crystal	symmetry	system	method	remark	result
Al(C2H5)2(EtCp) adsorbed on Al-terminated Ni2Al3(10-11)	-	-	optB88-vdW//rev-vdW-DF2	the same calculation in rev-vdW-DF2 missed its lab check; an adsorbate's ring lies on the surface, and has nearly left its metal	adsorption energy E_ads (negative = bound) -2.19 eV; formation energy E_f with respect to solid aluminum and gaseous CH4 and H2 7.31 eV
HfHCp adsorbed on Hf/N-terminated HfN(100)	-	-	optB88-vdW//rev-vdW-DF2	the same calculation in rev-vdW-DF2 missed its lab check	formation energy E_f with respect to solid hafnium and gaseous CH4 and H2 3.81 eV
OH/H-terminated Si(100)-(2×1) (one of each per dimer, all OH on the same side of the dimer row)	-	C atom (in a molecule with no bond to the surface; bonded to 3 H and Si; one of 3 alike) of intact adsorbed SiMe3(OMe), adsorbate coverage of 0.85 per nm²	HSE06 ΔSCF on r2SCAN+rVV10 geometries	not checked against measurements; the surface is metastable, as it has a lower form	C 1s BE shift, ref. C bonded to 3 H and Si in gaseous SiMe3(OMe) -0.32 eV
CF3CCHC(CF3)O* dissociating to CF3CCHC(CF2)O* + F* on Al/Cu-terminated θ-CuAl2(101)	-	-	harmonic transition-state theory on optB88-vdW//rev-vdW-DF2	the same calculation in rev-vdW-DF2 missed its lab check on barriers	log10 k_fwd (s⁻¹) at 200 °C 11.1; log10 k_fwd (s⁻¹) at 300 °C 11.4; log10 k_fwd (s⁻¹) at 400 °C 11.6; log10(k_rev/s⁻¹) at 300 °C, per site at unit coverages -2.1
low-density SiO2 glass	-	one NO molecule, deepest energy well in a single cell, centered 3.27 Å from the closest atom of the undisturbed matrix, with a closest contact of 3.06 Å between N and O	r2SCAN on r2SCAN+rVV10 geometries	not checked against measurements; the glass is a bond-switching model; the search can miss sites where the gas takes an electron or reacts	gas insertion energy E_ins (w.r.t. the free gas, negative for binding) -0.15 eV
cluster of 4 Ru atoms on a MoTe2 monolayer	-	lowest-energy 2D structure, lying flat	r2SCAN+rVV10	the flat form isn't level	smallest Ru-Ru separation within the cluster 2.35 Å; minimum distance to surface Te atoms 2.49 Å; total Bader charge of the cluster -0.45 e; net spin magnetisation of the cluster by Hirshfeld partitioning 3.3 Bohr magnetons; energy to detach the cluster from the support with its shape held frozen (positive if bound) 7.04 eV
V_O–2H complex near the interface of SiO2 on the polar GaN faces	-	a-SiO2/GaN(0001) Ga-face, interface 1, 0.7 Å into the a-SiO2	TASK	one site in one model; the same calculation in HSE06 missed its lab check	E(+2/0) − E_V, with E_V of GaN 1.10 eV
TiSi2	Cmcm	free-standing 2.93 nm thick (010) film, 21 atomic layers, both faces Si-terminated and cut 1.99 Å above the next Ti layer	r2SCAN meta-GGA	-	Fermi-level DOS per atom 0.332 states/(eV atom)